{"compound": "reconstructed fluorinated monoclinic HfO2(-111) surface bearing F, after adsorption of 1.5 HF/nm²", "system": "removal of one surface atom as H2O(g), 1.31 nm² surface cell", "method": "HSE06//r2SCAN+rVV10", "remark": "not checked against measurements; a rebuilt layer, which a real surface needn't reach; an upper bound", "energy required for removal at the least strongly held site found, any ligands being taken from the surface [eV]": 1.20}
{"compound": "polar orthorhombic (Pca21) HfO2 with Y on 6.25% of the cation sites and Mo on 3.12% of the cation sites", "system": "stress-free, one quasi-random Hf29Y2MoO64 cell, lowest unconstrained path found for polarization reversal in 32 formula units", "method": "r2SCAN+rVV10", "saddle-point volume per cation site [Å^3]": 33.62, "calculated bandgap (at the transition state) [eV]": 2.7}
{"compound": "substitutional F on the O site in amorphous In-Ga-O (In:Ga = 3:1)", "method": "hybrid DFT (HSE06)", "remark": "a learned potential made the glass; not checked against measurements; a lower hop is often missed; one hop doesn't show how mobile it is", "SD of the lowest hop barrier over sites, F hopping at charge +1 [eV]": 0.54}
{"compound": "MgCl2(s)", "space_group": "R-3m", "system": "etch reaction MgCl2(s) + Hdmae(g) → MgCl(dmae)(g) + HCl(g) (dmae = 2-dimethylaminoethoxide)", "method": "RPBE//r2SCAN+rVV10", "remark": "only r2SCAN+rVV10 has a lab check's verdict", "ΔE_rxn per atom removed (overall reaction) [eV]": 1.70}
{"compound": "P21/c HfO2 with 12.5% of the cations replaced by Gd, charge-balanced by O vacancies at 3.12% site concentration", "system": "on a (001) polar-phase template at 0% epitaxial strain, in its own energetically favored orientation, one Hf28Gd4O62 quasirandom configuration", "method": "DFT-PBEsol", "remark": "not checked against measurements", "energy above the polar Pca2_1 film [meV per formula unit]": -22.9}
{"compound": "zincite (ZnO)", "system": "Pd_Zn, charge state +1, 3 unpaired electrons, free-carrier scattering neglected, defect concentration 1 × 10²⁰ cm⁻³", "method": "r2SCAN + T-matrix and Boltzmann transport", "remark": "this method missed its lab check on dopants that give free carriers; the defect's scattering is probably a little low; leaves out scattering by the defect's spin or reorientation", "mean defect-induced phonon scattering rate at 1.5 THz [ns⁻¹]": 8.4, "mean defect-induced phonon scattering rate at 2 THz [ns⁻¹]": 100, "mean defect-induced phonon scattering rate at 3 THz [ns⁻¹]": 40, "mean defect-induced phonon scattering rate at 4 THz [ns⁻¹]": 39}
{"compound": "periclase (MgO)", "system": "Mn_Mg, charge +2, spin 3/2, about Oh symmetry, nucleus: Mg with 6 O at 2.06 to 2.13 Å, 3.0 Å from the atom with the most spin, mean of 12 alike", "method": "hybrid DFT (HSE06)", "magnesium-25 quadrupole coupling constant eQV_zz/h [MHz]": -2.03, "EFG asymmetry (V_xx − V_yy)/V_zz": 0.72, "Voronoi spin population of the atom [electrons]": 0.002, "spin-up minus spin-down s occupation in the atom's PAW sphere [electrons]": 0.001}
{"compound": "Fe_4 cluster on monolayer WS2", "system": "no reaction with the surface", "method": "DFT-PBEsol", "remark": "the same calculation in r2SCAN+rVV10 missed its lab check; the flat form isn't level", "E_upright/heaped − E_flat [eV]": -0.97}
{"compound": "bare Co(0001) surface", "system": "O atom (in C4O4W; bonded to C; one of 3 alike) of the adsorbed product of the step W(CO)5* → W(CO)4* + CO* (earlier: W(CO)6 dissociates at its bond to CO), at a coverage of 1.19/nm²", "method": "r2SCAN on r2SCAN+rVV10 geometries", "remark": "the product may have lower forms", "ground-state partial charge on O from Bader analysis [e]": -1.11, "max–min spread in initial-state O 1s chemical shifts among like atoms [eV]": 0.38}
{"compound": "amorphous In-Zn oxide (In:Zn = 2:1)", "system": "O atom (bonded to 4 In; 3.91 Å from the defect) at an O vacancy holding two H (charge +2; as one H on metal and a hydroxyl; the missing O was bonded to 2 In and 2 Zn; nearest metals Zn at 2.2 Å, In at 2.2 Å, Zn at 2.3 Å, In at 2.6 Å and In at 2.9 Å)", "method": "LAK on r2SCAN geometries", "remark": "such values missed their lab check; a learned potential made the glass; includes a lasting rearrangement of the glass", "NQCC C_Q for ¹⁷O [MHz]": 2.38}
{"compound": "amorphous In-Zn-O with In:Zn = 1:1", "system": "O atom (bonded to 3 In and 1 Zn; 3.97 Å from the defect) at an O vacancy with one H 3.6 Å away (charge -1; as H on metal; the missing O was bonded to 1 In and 3 Zn; the metals nearest to the vacant site are In at 2.0 Å, Zn at 2.1 Å, In at 2.4 Å, In at 2.6 Å and Zn at 3.1 Å)", "method": "HSE06 on r2SCAN geometries", "remark": "such values missed their lab check; a learned potential made the glass; it may ionize in a larger cell; metals trap two of the electrons, and in HSE06 such forms are almost never as stable as charge +1", "NQCC C_Q for ¹⁷O [MHz]": -2.48}
{"compound": "cleavage of SiH3CH3* into SiH2CH3* + H* on a NbSi2(10-12) slab terminated by Si and pre-covered by 7.8 CH3O per nm²", "system": "surface cell area 1.53 nm²", "method": "rev-vdW-DF2", "remark": "not checked against measurements; the surface itself rearranges; an adsorbed state may be short-lived", "Δ_rE for separately adsorbed species [eV]": 0.44}
{"compound": "ordered Hf0.5Zr0.5O2", "space_group": "Pc, No. 7", "system": "N_O-Ta_Hf complex, ordered alloy, lowest-energy configuration for each charge state", "method": "DD-r2SCAN", "remark": "not checked against measurements", "lowest principal elastic dipole moment at charge -2 and E_F = E_v (positive sign: defect expands the lattice) [eV]": 0.7, "intermediate principal double-force moment of the defect (elastic dipole, positive = expansive), charge -2, Fermi level at the top of the valence band [eV]": 8.4, "largest principal value of the elastic dipole tensor in charge state -2 with the Fermi level at the VBM (positive for lattice expansion) [eV]": 14.3}
{"compound": "H2O2 adsorbed on amorphous Al2O3 with 7.2 F per nm²", "system": "coverage 0.90 per nm², intact", "method": "HSE06-D3//r2SCAN+rVV10", "remark": "not checked against measurements; one small patch, and a learned potential made the glass; the surface is metastable, as it has a lower form; a bond of the surface opens", "adsorption energy, defined as E(adsorbate/surface) − E(surface) − E(free adsorbate) [eV]": -1.27}
{"compound": "defect complex of W_Zn and H near the interface of amorphous HfO2 on amorphous InGaZn4O7", "system": "d_int = 0.3 Å (in a-HfO2, from interface #1)", "method": "TASK", "remark": "one site in one model; one charge is only metastable; the glass itself may hold the carrier; includes a wider rearrangement of the stack; the same calculation in HSE06 missed its lab check", "(+3/+2) charge transition level above the a-InGaZn4O7 VBM [eV]": 2.79}
{"compound": "amorphous In-Ga-Zn oxide (In:Ga:Zn = 2:1:3)", "system": "O atom (bonded to 2 In and 2 Zn; 2.57 Å from the defect) at an O vacancy holding one H (charge +1; as H on metal; the missing O was bonded to 3 In and 1 Zn; nearest metals In at 2.0 Å, Zn at 2.3 Å, In at 2.4 Å, In at 2.5 Å and Zn at 2.8 Å)", "method": "DFT (r2SCAN)", "remark": "not checked against measurements; a learned potential made the glass; without the cell's charged background, about 0.2 eV higher per unit of positive charge; with the core hole its sign may differ", "initial-state chemical shift of the O 1s binding energy from its mean in the defect-free film [eV]": 0.29, "O 1s binding energy shift in the initial-state approximation, relative to the same atom without the defect [eV]": 0.28}